DFT results

LAK on r2SCAN geometries gives a Zn atom (neighbours O at 1.89, 1.99 and 2.00 Å; nearest metal Zn at 2.85 Å; 2.96 Å from the defect) at an O vacancy (charge +1; the missing O was bonded to 2 Ga and 1 Zn; nearest metals Ga at 1.7 Å, Ga at 2.9 Å, Zn at 3.0 Å, Ga at 3.0 Å and Ga at 3.7 Å) in amorphous Ga-Zn oxide (Ga:Zn = 1:1) (remark: a learned potential made the glass; this form is never the stable one in HSE06) a s-projected atomic spin population (PAW sphere) of 0.001 electrons, a p-orbital spin population in the atom's PAW sphere of 0.000 electrons and a net spin of d character in the atom's projector augmented-wave sphere of 0.001 electrons.

HSE06 on r2SCAN geometries gives an O atom (neighbours Ga at 1.97 Å (which has 5 O), Ga at 2.07 Å (4 O), Zn at 2.14 Å (4 O), In at 2.14 Å (4 O); 2.35 Å from the defect) with the most spin in its sphere at an O vacancy (charge +1; the missing O was bonded to 1 In, 1 Ga and 1 Zn; nearest metals Ga at 1.7 Å, Zn at 1.9 Å, In at 2.1 Å, Zn at 3.3 Å and In at 3.4 Å) in amorphous indium gallium zinc oxide with an atomic ratio of In:Ga:Zn = 2:1:2 (remark: a learned potential made the glass; this form is never the stable one in HSE06) a s-projected atomic spin population (PAW sphere) of 0.012 electrons and a p-orbital spin population in the atom's PAW sphere of 0.078 electrons.